DFT results

r²SCAN-D4//ωB97X-D3(BJ) gives the gas-phase dissociative electron attachment e⁻ + GeH(OMe)2 → Ge(OMe)2⁻ + H (remark: not checked against measurements) a thermochemical reaction threshold ΔE(0 K) of 0.86 eV.
B2GP-PLYP-D3(BJ)//ωB97X-D3(BJ) predicts that the gas-phase dissociative electron attachment e⁻ + ZrCl3(SMe) → ZrCl2(SMe) + Cl⁻ (remark: not checked against measurements) has a thermochemical reaction threshold ΔE(0 K) of 1.56 eV.
ωB97M-V//ωB97X-D3(BJ) gives the gas-phase dissociative electron attachment e⁻ + AsH(vinyl) → As(vinyl) + H⁻ (remark: not checked against measurements) a thermochemical reaction threshold ΔE(0 K) of 2.15 eV.
ωB97M-V//ωB97X-D3(BJ) predicts that the gas-phase dissociative ionization e⁻ + InCl3(NHMe2) → InCl2(NHMe2) + Cl⁺ + 2 e⁻ (remark: not checked against measurements) has a thermochemical reaction threshold ΔE(0 K) of 17.08 eV.
r²SCAN-D4//ωB97X-D3(BJ) gives the Br-loss channel forming InI⁻ in DEA to gaseous InBrI (remark: not checked against measurements) a thermochemical reaction threshold ΔE(0 K) of 0.99 eV.
ωB97M-V//ωB97X-D3(BJ) gives the gas-phase ion-pair formation e⁻ + Si(nPr) → Si⁻ + nPr⁺ (rearranged) + e⁻ (remark: not checked against measurements) a thermochemical reaction threshold ΔE(0 K) of 8.67 eV.
B2GP-PLYP-D3(BJ)//ωB97X-D3(BJ) predicts that the gas-phase ion-pair formation e⁻ + In(acac) → In⁺ + acac⁻ + e⁻ (acac: acetylacetonato) (remark: not checked against measurements) has a thermochemical reaction threshold ΔE(0 K) of 6.96 eV.
PBE0-D3(BJ)//ωB97X-D3(BJ) predicts that the gas-phase dissociative ionization e⁻ + CoCl2(NCMe) → CoCl2 + MeCN⁺ + 2 e⁻ (NCMe: acetonitrile) (remark: not checked against measurements) has a thermochemical reaction threshold ΔE(0 K) of 12.70 eV.
B2GP-PLYP-D3(BJ)//ωB97X-D3(BJ) gives the H-loss channel forming CClI2⁻ in DEA to gaseous CHClI2 (remark: not checked against measurements) a thermochemical reaction threshold ΔE(0 K) of 1.55 eV.
PBE0-D3(BJ)//ωB97X-D3(BJ) predicts that the gas-phase dissociative ionization e⁻ + CuCp(PF3) → CuCp⁺ + PF3 + 2 e⁻ (remark: not checked against measurements) has a thermochemical reaction threshold ΔE(0 K) of 9.38 eV.
B2GP-PLYP-D3(BJ)//ωB97X-D3(BJ) predicts that the gas-phase dissociative electron attachment e⁻ + Al(vinyl)Cl → AlCl + C2H3⁻ (remark: not checked against measurements) has a thermochemical reaction threshold ΔE(0 K) of 1.24 eV.
CCSD(T)//ωB97X-D3(BJ) predicts that the gas-phase dissociative electron attachment e⁻ + ZnI2 → ZnI + I⁻ (remark: not checked against measurements) has a thermochemical reaction threshold ΔE(0 K) of 0.28 eV.
CCSD(T)//ωB97X-D3(BJ) gives the gas-phase dissociative ionization e⁻ + CuCl(NCMe) → CuCl + MeCN⁺ + 2 e⁻ (NCMe: acetonitrile) (remark: not checked against measurements) a thermochemical reaction threshold ΔE(0 K) of 14.07 eV.
B2GP-PLYP-D3(BJ)//ωB97X-D3(BJ) predicts that the gas-phase dissociative electron attachment e⁻ + HfCpBr → HfCp⁻ + Br (remark: not checked against measurements; a ground state's spin is unsure; spin-contaminated) has a thermochemical reaction threshold ΔE(0 K) of 4.59 eV.
CCSD(T)//ωB97X-D3(BJ) predicts that the appearance of O⁺ from gaseous WO2H under electron impact (co-products: W(O)H + 2 e⁻) (remark: not checked against measurements; a large triples correction) has a thermochemical reaction threshold ΔE(0 K) of 20.88 eV.
ωB97M-V//ωB97X-D3(BJ) predicts that the gas-phase dissociative electron attachment e⁻ + IrO4 → IrO3 + O⁻ (remark: not checked against measurements; unsure, as CCSD(T) disagrees; the double hybrid and the other functionals disagree) has a thermochemical reaction threshold ΔE(0 K) of 0.50 eV.
CCSD(T)//ωB97X-D3(BJ) gives the gas-phase dissociative ionization e⁻ + GeH2(iPr) → GeH2⁺ (as loosely held pieces) + iPr + 2 e⁻ (remark: not checked against measurements) a thermochemical reaction threshold ΔE(0 K) of 10.79 eV.
r²SCAN-D4//ωB97X-D3(BJ) gives the gas-phase dissociative electron attachment e⁻ + AsH2(OEt) → AsH(OEt) + H⁻ (remark: not checked against measurements) a thermochemical reaction threshold ΔE(0 K) of 2.21 eV.
r²SCAN-D4//ωB97X-D3(BJ) predicts that the gas-phase electron-impact dissociative ionization PS + e⁻ → S⁺ + P + 2e⁻ (remark: not checked against measurements) has a thermochemical reaction threshold ΔE(0 K) of 14.92 eV.
PBE0-D3(BJ)//ωB97X-D3(BJ) gives the gas-phase dissociative ionization e⁻ + Ni(OH)(Me-amd) → Ni(Me-amd)⁺ + OH + 2 e⁻ (Me-amd: N,N'-dimethylacetamidinato) (remark: not checked against measurements) a thermochemical reaction threshold ΔE(0 K) of 10.11 eV.
ωB97M-V//ωB97X-D3(BJ) gives the gas-phase ion-pair formation e⁻ + ZrFCl3 → ZrCl3⁺ + F⁻ + e⁻ (remark: not checked against measurements) a thermochemical reaction threshold ΔE(0 K) of 11.03 eV.
CCSD(T)//ωB97X-D3(BJ) predicts that the gas-phase dissociative electron attachment e⁻ + HfCl2(OEt) → HfCl2 + OEt⁻ (remark: not checked against measurements; spin-contaminated) has a thermochemical reaction threshold ΔE(0 K) of 3.63 eV.
B2GP-PLYP-D3(BJ)//ωB97X-D3(BJ) predicts that the gas-phase dissociative electron attachment e⁻ + Ru(CO)4(NCMe) → Ru(CO)4⁻ + MeCN (NCMe: acetonitrile) (remark: not checked against measurements) has a thermochemical reaction threshold ΔE(0 K) of -1.03 eV.
ωB97M-V//ωB97X-D3(BJ) predicts that e + GeCl3(OSiH3) → SiH3O + GeCl3+ + 2e (dissociative ionization, gas phase) (remark: not checked against measurements) has a thermochemical reaction threshold ΔE(0 K) of 12.77 eV.